Calculated properties

Ti3MoAl2 (P-3m1) / DFT (LDA) / average DOS within approximately ±0.2 eV of the Fermi level: 0.450 states/eV per atom
MgSc2In (Fm-3m) / DFT-PBEsol / average DOS within approximately ±0.2 eV of the Fermi level: 0.848 states/eV per atom / average Fermi velocity: 2.369 10⁵ m/s / direction-averaged Drude plasma frequency: 2.706 eV / (ρλ)_avg over directions: 19.32 10⁻¹⁶ Ω m²
WTi2C3 (Cm, No. 8), at the lattice parameters of WMo2C3 / hybrid DFT (HSE06) / average DOS within approximately ±0.2 eV of the Fermi level: 0.261 states/eV per atom
HfAlC2 (P4/mmm, No. 123), uniaxial [001] strain of +1.2% / hybrid DFT (HSE06) / average DOS within approximately ±0.2 eV of the Fermi level: 0.511 states/eV per atom / average Fermi velocity: 4.700 10⁵ m/s / strain-induced change in total energy: 1.714 meV atom⁻¹ / uniaxial normal stress (compression negative): 3.817 GPa
GaB2NSb2 (P3m1, No. 156) / DFT-PBEsol / average DOS within approximately ±0.2 eV of the Fermi level: 0.095 states/eV per atom / VRH shear modulus G: 67.59 GPa / isotropic Young's modulus in the Voigt–Reuss–Hill (VRH) scheme: 166.6 GPa / elastic stiffness c11: 203.8 GPa / elastic stiffness c12: 61.01 GPa / elastic stiffness c13: 39.59 GPa
Zn3Al (R-3m), on the lattice of Au3Al / r2SCAN+SOC (remark: doubtful) / average DOS within approximately ±0.2 eV of the Fermi level: 0.312 states/eV per atom / average Fermi velocity: 10.94 10⁵ m/s
HfPb (Cmcm, No. 63) / r2SCAN+SOC / average DOS within approximately ±0.2 eV of the Fermi level: 0.496 states/eV per atom / average Fermi velocity: 2.946 10⁵ m/s
TaPd2 (Immm, No. 71), (001)-plane biaxial strain: +1.2% / DFT (r2SCAN) (remark: doubtful: the average over energy may be far from the value at the Fermi level itself, and can even change the other way) / average DOS within approximately ±0.2 eV of the Fermi level: 0.568 states/eV per atom